MgSnSi2O7 (C2), Ge substituting for Si, 1 in 6 by DFT-HSE06 (remark: doubtful: it includes the strain energy of another functional's geometry) → ΔE$_{sub}$ 3.56 eV
rock salt CdSe, Gd$_{Cd}$, 1 out of 16 by PET-OMat-S (machine-learned potential) → ΔE$_{sub}$ -3.46 eV
C$_{6}$NbSi$_{3}$Ta$_{2}$ (P3m1), N$_{C}$ (site 6 of 6), 1 out of 24 by DFT-r2SCAN → ΔE$_{sub}$ -1.21 eV
D019 Co$_{3}$Mo, In$_{Mo}$, 1 out of 6 by r²SCAN+rVV10 → ΔE$_{sub}$ 1.23 eV
N$_{3}$Zr$_{4}$ (P$\bar{1}$), P$_{N}$ (site 1 of 2), 1 out of 12 by r²SCAN+D3(BJ)-ATM → ΔE$_{sub}$ 2.58 eV
α-GeSe (Pnma), Fe$_{Ge}$, 1 out of 16 by DFT-HSE06 (remark: doubtful: it includes the strain energy of another functional's geometry) → ΔE$_{sub}$ -0.17 eV
Co$_{6}$Ge$_{2}$Si (P$\bar{6}$2m), Zn$_{Ge}$, 1 out of 6 by PET-OMat-S (machine-learned potential) → ΔE$_{sub}$ 0.63 eV
delafossite AlCuO$_{2}$ (R$\bar{3}$m), Rh$_{Al}$, 1 out of 7 by DFT-HSE06 (remark: doubtful: it includes the strain energy of another functional's geometry) → ΔE$_{sub}$ 5.44 eV
In3NP2 (Imm2), Si substituting for P, 1 in 10 by DFT-HSE06 → ΔE$_{sub}$ 2.14 eV
ordered In$_{0.2}$Al$_{0.8}$As$_{0.2}$Sb$_{0.8}$ (R3m), Pb$_{In}$, 1 out of 4 by DFT-HSE06 → ΔE$_{sub}$ 1.29 eV
1T-S$_{2}$Ti, Na$_{Ti}$, 1 out of 9 by MACE-MPA-0+D3(BJ) (machine-learned potential) → ΔE$_{sub}$ 3.97 eV
As$_{3}$Ga$_{5}$InP$_{3}$ (Pmm2), Ge$_{As}$ (site 1 of 2), 1 out of 6 by DFT-r2SCAN → ΔE$_{sub}$ 1.51 eV
wurtzite MgSe, Te$_{Se}$, 1 out of 18 by WC (remark: doubtful: it includes the strain energy of another functional's geometry) → ΔE$_{sub}$ 0.96 eV
Ca$_{2}$IrRuSn$_{4}$ (Amm2), Fe$_{Ir}$, 1 out of 4 by r²SCAN+rVV10 (remark: doubtful: it includes the strain energy of another functional's geometry) → ΔE$_{sub}$ 1.64 eV
ordered W$_{0.25}$Mo$_{0.75}$S$_{0.5}$Se$_{1.5}$ (Pm), Ta$_{Mo}$ (site 2 of 3), 1 out of 6 by PET-OMat-S (machine-learned potential) (remark: doubtful: it includes the strain energy of another functional's geometry) → ΔE$_{sub}$ -0.29 eV
full-Heusler Co$_{2}$MnSn, W$_{Mn}$, 1 out of 8 by MACE-MPA-0 (machine-learned potential) → ΔE$_{sub}$ 0.99 eV